Within r2SCAN, CdTi₄N₃ (P6₃/mmc) is found to have a shear modulus of 113 GPa and a Young's modulus of 283 GPa.

Within r2SCAN, Pt₉Ag₁₇Al (R3m) is found to have a magnetic moment of 0.00 μB/atom.

Within LDA, ScTi3N4 (Cmmm) is found to have a magnetic moment of 0.00 μB/atom.

Fe₂Co₃Si (Cmmm) was studied in r2SCAN, where its elongation of the equilibrium shape equals 1.02, its flatness of the equilibrium shape equals 1.04, its mean surface energy of the equilibrium shape equals 2.40 J/m², its formation energy of a 5 nm particle equals -0.091 eV per atom and its sphericity of the equilibrium shape equals 0.93.

Ba₃Bi₂Te₂S₄ (R3̄m) was studied in r2SCAN+rVV10, where its elongation of the equilibrium shape equals 1, its flatness of the equilibrium shape equals 3.26, its share of the equilibrium shape on its main form of face equals 57 %, its mean surface energy of the equilibrium shape equals 0.27 J/m², its formation energy of a 5 nm particle equals -1.374 eV per atom and its sphericity of the equilibrium shape equals 0.69.

KPd4Sn2 (I4/mcm) was studied in r2SCAN, where its theoretical band gap equals 0.00 eV.

Within r2SCAN, Al₁₅RhTi₈O₄₀ (Cm) is found to have a formation energy of -3.19 eV/atom.

Within r2SCAN+rVV10, the (112) surface plane of NbRhSi (Pnma) is found to have a surface energy of 2.75 J/m2.